Calculated properties

formula & space group & case & method & remark & result \\
\hline
tantalum nitride (TaN) & No. 187 & decohesion at a (10$\bar{1}$0) layer of chlorine atoms substituting for nitrogen, WC-type structure, 2.95 Cl per nm² or 1 per 4 primitive cells of the plane, neutral cell, cut between atomic planes 1.70 Å apart, with N outermost on one side and Ta on the other, with Cl in the crystal before cleaving & r2SCAN & r2SCAN probably overstates the clean faces' magnetism & Bader charge of Cl -1.05 e; shortest Cl-Ta distance 2.337 Å; expansion normal to the sheet 0.14 Å \\
borosilicate glass (Si$_{30}$B$_8$O$_{72}$ model, Si:B = 15:4) & - & one NH3 molecule, at one cell's bottleneck, in a ring of 7 Si and 7 O atoms, centred 1.27 Å from the nearest atom of the undisturbed glass, closest contact H to O 1.86 Å, at the transition state & r2SCAN+rVV10 & the glass is a bond-switching model; a lower path may be missing & harmonic wavenumber of the guest with the glass held still (7th highest mode) 900 cm-1; harmonic wavenumber of the guest with the glass held still (8th highest mode) 770 cm-1; harmonic wavenumber of the guest with the glass held still (9th highest mode) 530 cm-1; harmonic wavenumber of the guest with the glass held still (10th highest mode) 390 cm-1; harmonic wavenumber of the guest with the glass held still (11th highest mode) 200 cm-1 \\